First-principles data

## inverse perovskite PbSr3O, -2% biaxial strain parallel to (110)
r2SCAN results
remark: without LO-TO splitting
highest Γ-point phonon frequency: 277 cm⁻¹

## YLa3O (Pm-3m), pressure: 0.5 GPa
HSE12s results
V/N: 28.0 Å³/atom

## Fe3MoSi2 (P4/mmm), +1.6% [001] uniaxial strain
HISS results
V/N: 10.7 Å³/atom

## Pt2W3Mo3 (R32)
EAM (force field) results
C44: 136.7 GPa
VRH Poisson's ratio: 0.327
longitudinal sound velocity v_l (polycrystalline): 5.413 km/s
polycrystalline transverse sound velocity: 2.744 km/s
Θ_D (elastic): 360.8 K